Computed values

monoclinic HfO2 (P2_1/c, no. 14), Lu incorporated on the Hf sublattice next to the O vacancy, charge 0, spin 1/2, on the O site with 3 Hf at a mean 2.08 Å, about C1 symmetry, nucleus: O with 3 Hf at 2.10 to 2.26 Å and 1 Lu at 2.27 Å, 4.48 Å from the atom with the most spin; r²SCAN on HSE06 geometries (remark: in a test radical the isotropic part was over 25% off the all-electron value); isotropic hyperfine parameter a for ¹⁷O -12.9 MHz; ¹⁷O anisotropic HFCC A_aniso (A∥ = A_iso + 2A_aniso) -4.03 MHz